Computed values

dissociation of adsorbed N$_2$H$_4$ into 2 adsorbed NH$_2$ on Mo(110) at an O precoverage of 8.0 nm⁻² (slab area 1.12 × 10⁻¹⁴ cm² per cell) was studied in RPBE//rev-vdW-DF2 (remark: not checked against measurements), where its surface reaction energy ΔE, each adsorbate in its own cell equals -2.01 eV.
the surface reaction Ru(acac)2(ads) → Ru(CH$_3$C(O)CHC(CH$_2$)O)(acac)(ads) + H(ads) on Ru(10$\bar{1}$1) (acac: acetylacetonate) was studied in optB88-vdW//rev-vdW-DF2 (remark: this method puts whole depositions too far uphill), where its surface reaction energy ΔE, each adsorbate in its own cell equals -0.67 eV.